formula  system  method  remark  lattice thermal conductivity at 300 K (1e17 defects/cm³) [W/(m K)]  lattice thermal conductivity at 300 K (1e18 defects/cm³) [W/(m K)]  lattice thermal conductivity at 300 K (1e19 defects/cm³) [W/(m K)]  lattice thermal conductivity at 300 K (1e20 defects/cm³) [W/(m K)]  lattice thermal conductivity at 300 K (1e21 defects/cm³) [W/(m K)]
3C-SiC  Ni interstitial (Niᵢ), neutral charge state  PBEsol (partly with r2SCAN force constants) + T-matrix and Boltzmann transport  the same calculation in r2SCAN missed its lab check; may not be converged in the phonon mesh  480  459  373  215  83.1